First-principles data

According to r²SCAN+rVV10, orthorhombic O5 Pd2 Sr3 (Immm) has a −ε1/ε2 at 633 nm of 0.00 and an optical reflectivity at a wavelength of 633 nm of 25 %.
At the r2SCAN meta-GGA level, WC-type ZrSe (P6̄m2) shows a −ε1/ε2 at 633 nm of 0.00, an optical reflectivity at a wavelength of 633 nm of 48 % and a VLT of a 10 nm film of 28 %.
According to r²SCAN+D4, 1T-titanium(IV) telluride has a −ε1/ε2 at 633 nm of 0.00, an optical reflectivity at a wavelength of 633 nm of 32 %, a solar absorptance of a flat surface of 56 % and a daylight transmittance at a film thickness of 10 nm of 45 %.
According to r²SCAN+rVV10, TlSe-type indium(II) telluride has a −ε1/ε2 at 633 nm of 0.00, an optical reflectivity at a wavelength of 633 nm of 42 %, a daylight transmittance at a film thickness of 10 nm of 26 % and a reflectance difference between polarizations at 633 nm of 4 points.